Computed values

Within DFT (PBE), orthorhombic BaSrTiVO6 in Pmmm (remark: doubtful: the cell and its end members may not have kept one structure) is found to have a Sr2TiVO6–Ba2TiVO6 mixing energy (P4/mmm endmembers as reference) of 3.596 meV per atom.